Computed values

## InGaZnO₄ in a low-density amorphous state at 5.24 g/cm³, O atom (neighbours Ga at 1.83 Å (which has 4 O), In at 1.99 Å (4 O), Zn at 2.04 Å (4 O); 2.85 Å from the defect) at an O vacancy (charge 0; the missing O was bonded to 2 In and 1 Zn; nearest metals In at 1.8 Å, Zn at 2.1 Å, In at 2.5 Å, Ga at 3.1 Å and Ga at 3.6 Å), 1 eV broadening, energies calibrated against the measured ZnO peak
r²SCAN with half a core hole results
remark: not checked against measurements; a learned potential made the glass
peak cross-section of the O K-edge absorption (1st of 4 peaks): 0.48 Mb
peak cross-section of the O K-edge absorption (2nd of 4 peaks): 1.07 Mb
peak cross-section of the O K-edge absorption (3rd of 4 peaks): 0.80 Mb
peak cross-section of the O K-edge absorption (4th of 4 peaks): 0.75 Mb

## amorphous oxide with a metal composition of In:Ga:Zn = 3:2:1, O atom (of a hydroxyl; neighbours In at 2.15 Å (which has 6 O), In at 2.19 Å (5 O), Zn at 2.42 Å (5 O); H at 0.985 Å; 0.98 Å from the defect) at interstitial H (charge +1; as a hydroxyl; nearest metals In at 2.4 Å, In at 2.6 Å, Ga at 2.6 Å, Ga at 2.6 Å and Zn at 2.7 Å), 1 eV broadening, energies calibrated against the measured ZnO peak
r²SCAN with half a core hole results
remark: not checked against measurements; a learned potential made the glass
peak cross-section of the O K-edge absorption (1st of 2 peaks): 0.78 Mb
peak cross-section of the O K-edge absorption (2nd of 2 peaks): 1.42 Mb

## amorphous oxide with a metal composition of In:Ga:Zn = 1:4:1, O atom (neighbours Ga at 1.85 Å (which has 4 O), Zn at 1.97 Å (4 O), Ga at 2.09 Å (5 O), In at 2.21 Å (5 O)), defect-free, melt-quenched sample 5, broadened by 1 eV, energy scale aligned to the experimental peak of ZnO
r²SCAN with a full core hole results
remark: not checked against measurements; a learned potential made the glass
peak cross-section of the O K-edge absorption (1st of 3 peaks): 1.24 Mb
peak cross-section of the O K-edge absorption (2nd of 3 peaks): 0.74 Mb
peak cross-section of the O K-edge absorption (3rd of 3 peaks): 0.36 Mb

## amorphous oxide with a metal composition of In:Ga:Zn = 1:3:2, O atom (of a hydroxyl; neighbours Ga at 2.01 Å (which has 5 O), Zn at 2.14 Å (4 O), In at 2.33 Å (6 O); H at 0.985 Å; 0.98 Å from the defect) at interstitial H (charge +1; as a hydroxyl; nearest metals Ga at 2.5 Å, Zn at 2.7 Å, In at 2.8 Å, Ga at 3.4 Å and Ga at 3.4 Å), 1 eV broadening, energies calibrated against the measured ZnO peak
r²SCAN with a full core hole results
remark: not checked against measurements; a learned potential made the glass
peak cross-section of the O K-edge absorption (1st of 3 peaks): 1.38 Mb
peak cross-section of the O K-edge absorption (2nd of 3 peaks): 1.44 Mb
peak cross-section of the O K-edge absorption (3rd of 3 peaks): 0.43 Mb

## amorphous ternary oxide containing indium and gallium in a mole ratio of 2 to 1, O atom (neighbours Ga at 1.83 Å (which has 4 O), Ga at 1.88 Å (4 O), In at 2.45 Å (7 O), In at 2.62 Å (6 O)), defect-free, melt-quenched sample 1, broadened by 1 eV, energy scale aligned to the experimental peak of ZnO
r²SCAN with half a core hole results
remark: not checked against measurements; a learned potential made the glass
peak cross-section of the O K-edge absorption (1st of 3 peaks): 1.12 Mb
peak cross-section of the O K-edge absorption (2nd of 3 peaks): 1.09 Mb
peak cross-section of the O K-edge absorption (3rd of 3 peaks): 0.58 Mb

## amorphous ternary oxide containing indium and gallium in a mole ratio of 1 to 5, O atom (neighbours Ga at 1.82 Å (which has 4 O), Ga at 1.86 Å (5 O), Ga at 2.10 Å (5 O); 2.21 Å from the defect) at an O vacancy (charge +2; the missing O was bonded to 3 Ga; nearest metals Ga at 2.0 Å, Ga at 2.0 Å, Ga at 2.3 Å, Ga at 2.8 Å and Ga at 3.0 Å), 1 eV broadening, energies calibrated against the measured ZnO peak
r²SCAN with half a core hole results
remark: not checked against measurements; a learned potential made the glass
peak cross-section of the O K-edge absorption (1st of 4 peaks): 0.98 Mb
peak cross-section of the O K-edge absorption (2nd of 4 peaks): 1.12 Mb
peak cross-section of the O K-edge absorption (3rd of 4 peaks): 0.72 Mb
peak cross-section of the O K-edge absorption (4th of 4 peaks): 0.60 Mb

## amorphous ternary oxide containing indium and zinc in a mole ratio of 1 to 2, O atom (neighbours Zn at 1.95 Å (which has 4 O), Zn at 2.00 Å (4 O), In at 2.06 Å (6 O), In at 2.31 Å (5 O)), defect-free, melt-quenched sample 1, broadened by 1 eV, energy scale aligned to the experimental peak of ZnO
r²SCAN with half a core hole results
remark: not checked against measurements; a learned potential made the glass
peak cross-section of the O K-edge absorption (1st of 2 peaks): 0.77 Mb
peak cross-section of the O K-edge absorption (2nd of 2 peaks): 1.19 Mb